Q: What does MACE-MPA-0 (machine-learned potential) give for SnHf3Zn4O12 (P-1, #2)?
A: The volume per atom is 11.5 Å³/atom.